First-principles data

DFT (PBEsol) gives CoCu₃ (space group No. 65) a formation energy of 0.13 eV per atom.

DFT (PBE) gives CaZn5 (space group P6/mmm) a formation energy of -0.22 eV per atom. In the lab, it shows a formation enthalpy of -138.1 kJ/mol (ξ).